Sc6Co3In2Ga [Cmmm] by PET-OMat-S (machine-learned potential) -> bulk modulus K 88 GPa
LaCr2Si2C [P4/mmm], -1% uniaxial strain along [001] by DFT-HSE06 -> calculated VBM–CBM gap 0.00 eV
Ag4CuAl5 [P-6m2] by DFT-HSE06 -> electronic density of states near the Fermi level (within about 0.2 eV) 0.218 states/eV per atom
MgSc2Se [R-3m] by HSE12s -> frequency of the lowest Γ-point optical mode (negative values denote imaginary frequencies) 152.4 cm⁻¹
TiAu2 [I4/mmm], +2.4% uniaxial strain along [100] by DFT-HSE06 (remark: without LO-TO splitting) -> highest phonon wavenumber at q = 0 (without LO–TO splitting) 220 cm⁻¹
Zr2Si2TeSe [P4mm] by DFT-HSE06 -> bulk modulus K 64 GPa
Cu4SnSb [R-3m] by DFT-PBEsol -> density 8.316 g/cm3, mean NN distance 2.534 angstrom, lattice parameter along the a axis 4.224 angstrom, cell length c 19.18 angstrom, average of the 8 shortest interatomic distances from the Cu site 2.683 angstrom
GaAlS2Se [Cm], +2.4% uniaxial strain along [010] by DD-PBE0 -> calculated smallest direct gap 3.174 eV
SiCl3 [R-3], at 4 GPa by DFT (LDA) -> cell volume per atom 21.0 A^3/atom
CoCu4In [F-43m] by LDA+SOC (remark: not the ground state) -> electronic density of states near the Fermi level (within about 0.2 eV) 0.722 states/eV per atom, largest on-site spin moment 0.836 Bohr magnetons, largest absolute orbital contribution to an atom's magnetic moment 0.140 Bohr magnetons
SrCdAsI [R-3m] by r2SCAN+D3(BJ) -> formation enthalpy -1.31 eV per atom
WRuIr2 [I-4m2] by DFT-r2SCAN -> frequency of the lowest Γ-point optical mode (negative values denote imaginary frequencies) 114.9 cm⁻¹